First-principles data

compound; system; method; remark; result
elementary step TaBr5(ads) + Si(ads) → TaBr4(ads) + SiBr(ads) on Si-terminated TaSi2(10-12) at a precoverage of 11.8 Si nm⁻²; lateral cell area: 1.53 nm²; harmonic transition-state theory on RPBE//rev-vdW-DF2; "the surface itself rearranges; may be too fast, as any rise to the separated fragments isn't counted"; "log10(kf/s⁻¹) at 200 °C, per site at unit coverages 8.9; log10(kf/s⁻¹) at 300 °C, per site at unit coverages 9.6; log10(kf/s⁻¹) at 400 °C, per site at unit coverages 10.1"
the reaction Ru(acac)3* + H* → Ru(acac)2* + Hacac* on Ru(10-15); Hacac: acetylacetone (enol), acac: acetylacetonate; harmonic transition-state theory on rev-vdW-DF2; "this method missed its lab check on barriers; the path may rise further; the barrier may be far too high, as the path may not begin at the reactant's lowest pose; only an estimate, as no saddle converged"; "log10(kf/s⁻¹) at 200 °C, per site at unit coverages 6.9; log10(kf/s⁻¹) at 300 °C, per site at unit coverages 7.8; log10(kf/s⁻¹) at 400 °C, per site at unit coverages 8.5; log10 of the site-normalized backward rate constant in s⁻¹ at unit coverages, 300 °C -1.1"